First-principles data

Q: What does r²SCAN+rVV10 give for C₁₃H₁₁BrF₃NO₄ (space group P-1, triclinic)?
A: The field gradient Vzz (N) is 5.27 ×10²¹ V/m², the field gradient's asymmetry (N) is 0.98, the quadrupole coupling size (N) is 2.60 MHz, the highest NQR line (N) is 2.59 MHz, the field gradient Vzz (Br) is 78.2 ×10²¹ V/m² and the field gradient's asymmetry (Br) is 0.18.

Task: estimate the r²SCAN+U result for sodium uranium fluoride (Na₂UF₆) (space group P-3, trigonal).
Answer: net magnetic moment 0.00 μB per atom

Task: estimate the r2SCAN result for intermetallic ScMgIr₂ (space group P4/mmm, tetragonal).
Answer: mean Bader charge (Sc) 1.61 e, mean Bader charge (Mg) 1.62 e and mean Bader charge (Ir) -1.61 e

Q: What does r2SCAN give for KTaSiS5 (space group P-1)?
A: The distance to the next valence band is 0.03 eV.

Q: What does HSE06 give for Dy3BeCrS7 (space group P63) (remark: 4f levels left out)?
A: The computed band gap is 2.10 eV.

Q: What does r²SCAN+rVV10 give for SrH₄P₂O₆ (space group P-1, triclinic)?
A: The mean electron effective mass is 2.50 electron masses.

Q: What does r2SCAN give for intermetallic Li₂PtGa (space group F-43m, cubic)?
A: The computed band gap with spin-orbit coupling is 0.00 eV.

Q: What does r2SCAN give for palladium platinum boride (Pd₃PtB) (space group Immm, orthorhombic)?
A: The interband ε2 (3 eV) is 9.4 and the interband ε2 (5 eV) is 6.4.

Task: estimate the r2SCAN result for intermetallic LuScNi₄ (space group F-43m, cubic).
Answer: absorption of a small sphere in water (400 to 700 nm) 16 μm²/μm³ and absorption of a small sphere in water (700 to 1350 nm) 3.8 μm²/μm³

Task: estimate the r²SCAN+rVV10 result for C5H8IN3 (space group P21/c).
Answer: electron density of states mass 4.9 m_e, effective density of conduction states at 300 K 2.7e+20 per cm³, distance to the next conduction band 0.00 eV, hole mass 6.8 m_e, hole density of states mass 8.6 m_e and effective density of valence states at 300 K 6.3e+20 per cm³

Task: estimate the r2SCAN result for La2Pt4GaSb3 (space group P-4m2).
Answer: permittivity at 633 nm (ε1) 2.7 and permittivity at 633 nm (ε2) 17

Task: estimate the r2SCAN result for calcium zirconium nitride (CaZr₅N₆) (space group C2/m, monoclinic).
Answer: volume 12.3 Å³ per atom